Simulation summary

SrUSe2O8 (space group P-1), neutral O vacancy (site 3 of 8), 24-atom cell, from the pure elements
functional: DFT (PBEsol)
defect formation enthalpy ΔHf: 2.64 eV

UNi2P2 (space group I4/mmm, tetragonal), neutral P vacancy defect, 25-atom cell, chemical potentials of the pure elements
functional: PET-OMat-S (machine-learned potential)
defect formation enthalpy ΔHf: 2.41 eV

ZrRu2Si2 (space group I4/mmm, tetragonal), neutral Si vacancy defect, 25-atom cell, chemical potentials of the pure elements
functional: r2SCAN+D3(BJ)-ATM
remark: doubtful: it includes the strain energy of another functional's geometry
defect formation enthalpy ΔHf: 3.86 eV

ordered HfS0.5Se1.5, neutral Hf vacancy defect (site 3 of 3) in a sheet, 36-atom cell, chemical potentials of the pure elements
functional: DFT (PBEsol)
remark: doubtful
defect formation enthalpy ΔHf: 7.42 eV

ScSnO2 (space group R-3m, rhombohedral), neutral Sn vacancy defect, 28-atom cell, chemical potentials of the pure elements
functional: PET-OMAD-S (machine-learned potential)
defect formation enthalpy ΔHf: 1.08 eV

Ti2Pt2SSe7 (space group P3m1, trigonal), neutral S-on-Se antisite (site 2 of 7), 36-atom cell, chemical potentials of the pure elements
functional: mBEEF
remark: doubtful: it includes the strain energy of another functional's geometry
defect formation enthalpy ΔHf: -0.32 eV

La3PSe2 (space group Immm, orthorhombic), neutral P-on-Se antisite, 30-atom cell, chemical potentials of the pure elements
functional: r2SCAN meta-GGA
defect formation enthalpy ΔHf: 0.72 eV

La2Cd2PSbO2 (space group P4mm, tetragonal), neutral La vacancy defect (site 1 of 2), 32-atom cell, chemical potentials of the pure elements
functional: DFT-LDA
remark: doubtful: it includes the strain energy of another functional's geometry
defect formation enthalpy ΔHf: 6.16 eV

TaPO5 (space group P4/nmm, tetragonal), neutral P vacancy defect, 28-atom cell, chemical potentials of the pure elements
functional: r2SCAN+rVV10
defect formation enthalpy ΔHf: 16.62 eV

LaLuAl2O6 (space group Imm2), neutral Lu-on-La antisite, 40-atom cell, from the pure elements
functional: SevenNet-0 (machine-learned potential)
defect formation enthalpy ΔHf: 0.03 eV

Ba2CoReO6 (space group Fm-3m), neutral Co vacancy, 40-atom cell, from the pure elements
functional: vdW-DF2
remark: not the ground state; doubtful: it includes the strain energy of another functional's geometry
defect formation enthalpy ΔHf: 0.59 eV

NiCo2S4 (space group Fd-3m), neutral S vacancy, 28-atom cell, from the pure elements
functional: DFT-LDA
remark: doubtful: it includes the strain energy of another functional's geometry
defect formation enthalpy ΔHf: 3.44 eV

TiMo2NbS8 (space group Imm2, orthorhombic), neutral S vacancy defect (site 3 of 4), 24-atom cell, chemical potentials of the pure elements
functional: r2SCAN meta-GGA
remark: doubtful: it includes the strain energy of another functional's geometry
defect formation enthalpy ΔHf: 3.32 eV

ZrCrB (space group P4/nmm), neutral Cr vacancy, 24-atom cell, from the pure elements
functional: DFT (PBEsol)
defect formation enthalpy ΔHf: 2.88 eV

WMoS3Se (space group Imm2, orthorhombic), neutral W vacancy defect, 24-atom cell, chemical potentials of the pure elements
functional: optB88-vdW
remark: doubtful: it includes the strain energy of another functional's geometry
defect formation enthalpy ΔHf: 4.77 eV

W2IrPt (space group P4/mmm), neutral Pt vacancy, 36-atom cell, from the pure elements
functional: DFT (PBEsol)
defect formation enthalpy ΔHf: 3.31 eV

Pd2Se3 (space group R-3c, rhombohedral), neutral Se-on-Pd antisite, supercell size: 30 atoms, chemical potential limit: Se-rich
functional: OFR2
remark: doubtful: it includes the strain energy of another functional's geometry
defect formation enthalpy ΔHf: 1.08 eV

Sc2ZrCoCu2Al3 (space group Amm2), neutral Sc vacancy, 36-atom cell, from the pure elements
functional: r2SCAN meta-GGA
defect formation enthalpy ΔHf: 3.60 eV

Ni2Cu3Al3 (space group P-62m, hexagonal), neutral Al-on-Ni antisite, 24-atom cell, chemical potentials of the pure elements
functional: DFT (PBEsol)
defect formation enthalpy ΔHf: 1.63 eV

Nb2MoVS8 (space group Pmm2, orthorhombic), neutral S vacancy defect (next to 1 Mo and 2 Nb), 24-atom cell, chemical potentials of the pure elements
functional: r2SCAN+D3(BJ)
defect formation enthalpy ΔHf: 3.16 eV

ScFe5Ga7 (space group Imm2, orthorhombic), neutral H interstitial, 26-atom cell, chemical potentials of the pure elements
functional: HSE06 hybrid DFT
remark: doubtful: it includes the strain energy of another functional's geometry
defect formation enthalpy ΔHf: 0.44 eV

La3Rh4Ga2 (space group C2/m, monoclinic), neutral Rh vacancy defect (next to 3 Ga, 4 La and 3 Rh), 27-atom cell, chemical potentials of the pure elements
functional: r2SCAN+SOC
remark: doubtful: it includes the strain energy of another functional's geometry
defect formation enthalpy ΔHf: 1.26 eV

Ba4SrSn3O12 (space group Im-3m, cubic), neutral O vacancy defect (next to 1 Sn), 40-atom cell, chemical potentials of the pure elements
functional: MS1
remark: doubtful: it includes the strain energy of another functional's geometry
defect formation enthalpy ΔHf: -0.36 eV

Ti3Ru2 (space group P4/mmm, tetragonal), neutral Ti vacancy defect (site 4 of 4), supercell size: 40 atoms, chemical potential limit: Ru-rich
functional: r2SCAN meta-GGA
defect formation enthalpy ΔHf: 2.05 eV